compound; space group; case; theory; remark; result
MgPtIn4; I4/mcm; (100) slab, film 3.4 angstroms in thickness; DFT (PBEsol); doubtful: the k-mesh, or the interpolation on it, may be too coarse; work function φ 4.0 eV
Ba3Al2GeSi; Imm2; -; DFT (PBEsol); -; lowest zone-center optical phonon frequency (negative if imaginary) 51.62 cm⁻¹
α-Ga2O3; R-3c; Co substituting for Ga, 1 in 16; DFT (r2SCAN); -; "lattice parameter along the a axis 4.973 Å; c-axis lattice parameter 13.41 Å; mean dopant–neighbour distance over the 6 closest atoms 1.939 Å; volume change per atom -0.731 %"
Cr2Rh5; -; (001) thin film, approximately 10 Å in thickness, {11-23}-oriented in the parent hexagonal frame, iridium in place of the outermost rhodium; N12; -; "electronic density of states near the Fermi level (within about 0.2 eV) 1.303 states/eV per atom; spin polarization P close to the Fermi level 9.69 %; highest spin magnetic moment among all atomic sites 1.949 μB"
Y6BiAs2S3; P-1; -; vdW-DF3-opt1; -; electronic density of states near the Fermi level (within about 0.4 eV) 0.353 states/eV per atom
TiBiSe2; P-6m2; (11-20) surface, 3.5 Å film; hybrid DFT (HSE06); -; "electronic density of states near the Fermi level (within about 0.2 eV) 0.162 states/eV per atom; highest spin magnetic moment among all atomic sites 0.934 μB"
Y3Rh2Sn; -; (101) thin film, ≈10-Å-thick layer, indices in the ordered crystal's lattice basis; HSEsol; -; work function φ 3.1 eV
PdNiGe2; P2_1/m; (010) slab, film 3.5 angstroms in thickness; HISS; -; electronic density of states near the Fermi level (within about 0.2 eV) 0.300 states/eV per atom
Pd2AsTe; P2_1/c; (010) slab, film 6.4 angstroms in thickness; AM05; -; electronic density of states near the Fermi level (within about 0.2 eV) 0.604 states/eV per atom
Au2In2Bi; Cmc21; -; DFT (PBEsol); -; lowest zone-center optical phonon frequency (negative if imaginary) 27.88 cm⁻¹
CdAt2; R-3m; 2D sheet, 1L; rVV10; -; ΔEf -0.5 eV/atom
CaV2O5; Pmmn; -; DFT (PBEsol); not the ground state; highest spin magnetic moment among all atomic sites 0.740 μB
Ga6NP5; P3m1; -; DFT (r2SCAN); -; "lattice parameter along the a axis 3.759 Å; c-axis lattice parameter 18.38 Å"
Ca2Rh3NiGa4; P-4m2; neutral Ca interstitial, 30-atom cell; hybrid DFT (HSE06); -; electronic density of states near the Fermi level (within about 0.4 eV) 0.313 states/eV per atom
L10 FeNi; P4/mmm; (110) slab, film 8.7 angstroms in thickness; MACE-MPA-0 (machine-learned potential); -; E_surf 2.6 J m-2
Si2GeSn; Fmm2; (010) slab, 14.5 Å thick hydrogen-passivated film; hybrid DFT (HSE06); -; calculated band-gap energy 1.0 eV